DFT results

Calculations on the Mg-F pair (Mg_{Si}–F_{C}) in 4H-silicon carbide (4H host, complex of charge +1 spanning the Si site (4 C atoms 1.88–1.89 Å away) and the C site (4 Si atoms 1.88–1.90 Å away)) with r2SCAN meta-GGA yield a q_Bader(Si) for one atom 2.5 Å from the defect center of 2.78 e, an average Bader charge of 2 C atoms 2.5 Å from the defect center of -2.75 e, a q_Bader(C) for one atom 2.6 Å from the defect center of -2.74 e, an average Bader charge of 2 Si atoms 2.7 Å from the defect center of 2.66 e, a q_Bader(C) for one atom 2.8 Å from the defect center of -2.73 e and a q_Bader(C) for one atom 3.3 Å from the defect center of -2.73 e.
Calculations on a Si atom (bonded to 3 H and Si) of intact adsorbed Si2H6 on bare monoclinic HfO2(001) (coverage 0.95 per nm²) with r2SCAN on r2SCAN+rVV10 geometries (remark: the surface is metastable, as it has a lower form; at best metastable, as a reacted form is lower; a bond of the surface opens) yield a ground-state QTAIM charge of Si of 2.26 e, a Bader atomic charge q(Si) in the core-hole final state, hole charge counted of 0.84 e and an extra electrons in the adsorbate's Bader volumes with the core hole relative to the ground state (overestimate of charge transfer) of 0.19.
Calculations on a surface Si atom (bonded to H and 3 N; 0.3 Å below the adsorbate-free surface's top heavy atom) beside reacted SiH2(NEt2)2 (split into C8H21N2Si (on N and Si) and H (on Si)) on bare (0001) β-Si₃N₄ (θ = 0.67 nm⁻²) with r2SCAN on r2SCAN+rVV10 geometries (remark: the surface is metastable, as it has a lower form; other products may be lower) yield a ground-state QTAIM charge of Si of 2.96 e and a Bader atomic charge q(Si) in the core-hole final state, hole charge counted of 2.68 e.
Calculations on a Si atom (in C6H18ClSb2Si2; bonded to 3 C and Sb; one of 2 alike) of the adsorbed product of the step O-SbCl2* + Sb(SiMe3)3 → O-SbCl(Sb(SiMe3)2)* + SiMe3Cl (earlier: SbCl3 binds at O-H and loses Cl as HCl) on α-cristobalite SiO₂(101) surface with 4.9 single silanol groups per nm² (θ = 0.61 nm⁻²) with r2SCAN on r2SCAN+rVV10 geometries (remark: the product may have lower forms) yield a ground-state QTAIM charge of Si of 2.33 e and a range of initial-state Si 2p3/2 core-level shifts among like atoms (max − min) of 0.17 eV.
Calculations on a Si atom (bonded to 4 F, and to O of the surface) of intact adsorbed SiF4 on hydroxylated wz-ZnO(0001) (5.6 μ-OH nm⁻²) (θ = 0.92 nm⁻²) with r2SCAN on r2SCAN+rVV10 geometries (remark: the slab has an unscreened polarization field; a bond of the surface opens) yield a ground-state QTAIM charge of Si of 3.27 e, a Bader atomic charge q(Si) in the core-hole final state, hole charge counted of 3.52 e and an extra electrons in the adsorbate's Bader volumes with the core hole relative to the ground state (overestimate of charge transfer) of 0.32.